DFT results

Cd3SSeTe in Imm2 ((001) in-plane biaxial strain of -1%) was studied in Stillinger-Weber (force field), where its strain energy Es equals 1.419 meV atom⁻¹ and its average in-plane stress (tensile positive) equals -0.812 GPa. In3AlN4 in P3m1 was studied in HSEsol, where its theoretical Eg^dir equals 1.231 eV. TaNbP2 in Pmm2 (+1% uniaxial strain along [010]) was studied in MACE-MPA-0 (machine-learned potential), where its strain energy Es equals 1.412 meV atom⁻¹ and its σ_uniaxial (tensile > 0) equals 2.899 GPa. La2Ru3Fe3Si4 in P2/m was studied in DFT-PBEsol, where its magnetic moment equals 0.32 μB/atom.